Calculated properties

Formula, Case, Method, Remark, Result
"thermal ALD of MoSi2 on Mo/Si-terminated tetragonal MoSi2(110) from MoCl4, then SiHCl3, then H2", "doses: 10 Pa for 2 s then 100 Pa for 10 s then 100 Pa for 10 s, with 5 s purges", a mean-field microkinetic model on rev-vdW-DF2 (worse than guessing on published processes), "this model missed its lab check; some by-products' volatility is assumed; the precursor may go on decomposing, so the real window may end far lower; a dose's limit may be the assumed depth at some temperatures", "lower bound of the atomic layer deposition temperature window, scanned over 50–400 °C 125 °C; upper edge of the ALD window within the scanned range of 50 to 400 °C 400 °C"
CuCp(P(CH₃)₃)/H₂O₂ thermal ALD of Cu on Cu(111), "doses: 10 Pa for 2 s then 100 Pa for 10 s, with 5 s purges", a mean-field microkinetic model on rev-vdW-DF2 (worse than guessing on published processes), "this model missed its lab check; the precursor already loosens a ligand as it lands; the model has no sink for the precursor's carbon, so any that stays limits growth; saturation is unsure, as dense layers rebuild the surface; the precursor may go on decomposing, so the real window may end far lower; the film may be impure", "lower bound of the atomic layer deposition temperature window, scanned over 50–400 °C 200 °C"